First-principles data

Ag3Zn [Pmmm] by r2SCAN → density of states within about 0.2 eV of the Fermi level 0.265 states/eV per atom, mean Fermi velocity 11.41 10⁵ m/s, Drude plasma energy (mean over directions) 9.029 eV, resistivity times mean free path, ρλ (mean over directions) 8.553 10⁻¹⁶ Ω m²